DFT results

DFT-PBEsol predicts that Ag2TaAsO6 (space group P-1) (using the Ag2VAsO6 cell parameters) (remark: without LO-TO splitting) has an ω_max(Γ) of 923 cm-1.